Computed values

When CaSb2F12 in P-1, No. 2 is calculated with r2SCAN+rVV10, the elastic constant (C44) is 12.6 GPa, the elastic constant (C55) is 16.6 GPa, the elastic constant (C66) is 7.2 GPa, the elastic constant (C14) is 4.1 GPa, the elastic constant (C15) is 0.1 GPa and the elastic constant (C16) is -0.7 GPa.

We ran r2SCAN on Ti2Ta2C3 in C2/m, No. 12 and found that its elastic constant (C44) is 152 GPa, its elastic constant (C55) is 105 GPa, its elastic constant (C66) is 198 GPa, its elastic constant (C15) is 6.8 GPa, its elastic constant (C25) is -23.5 GPa and its elastic constant (C35) is -4.7 GPa.

We ran r2SCAN+rVV10 on InSn4Te5 in R-3m, No. 166 and found that its elastic constant (C11) is 77.7 GPa, its elastic constant (C12) is 25.2 GPa, its elastic constant (C13) is 36.6 GPa, its elastic constant (C33) is 67.5 GPa, its elastic constant (C44) is 39.9 GPa and its elastic constant (C14) is 18.9 GPa.

We ran r2SCAN on γ-manganese tetraphosphide and found that its elastic constant (C44) is 97.7 GPa, its elastic constant (C55) is 113 GPa, its elastic constant (C66) is 172 GPa, its elastic constant (C15) is -18.3 GPa, its elastic constant (C25) is 15.9 GPa and its elastic constant (C35) is -17.7 GPa.